| Crystal | Symmetry | Theory | Mixing enthalpy with respect to P63mc MgTe and P63mc MgS [meV per atom] |
|---|---|---|---|
| Mg₃TeS₂ | #36 | AM05 | 15.79 |
| Mg2TeS | Cm | revTPSS | 50.21 |